First-principles data

Task: estimate the r²SCAN result for an O vacancy close to the SiO2/GaN interface for the two polar orientations of GaN (amorphous SiO2 on GaN(0001) (Ga face), interface no. 1, 0.7 Å from the interface into the SiO2) (remark: one site in one model; the same calculation in HSE06 missed its lab check).
Answer: transition level above valence band of GaN (+2/0) 1.18 eV

Q: What does HSE06 give for N vacancy close to the GaN(0001)/Al2O3 interface (interface 1: Ga-polar GaN(0001) against Al2O3, site 1.5 Å into GaN with 4 Ga neighbours) (remark: one site in one model; one charge is only metastable; not converged with the cell's size; this method missed its lab check)?
A: The transition level above valence band of GaN (-1/-2) is 4.12 eV, the transition level below conduction band of GaN (-1/-2) is -0.91 eV, the transition level above valence band of amorphous Al2O3 (-1/-2) is 4.53 eV, the transition level below conduction band of amorphous Al2O3 (-1/-2) is 0.90 eV, the transition level above valence band of GaN (-1/-3) is 4.09 eV and the transition level below conduction band of GaN (-1/-3) is -0.88 eV.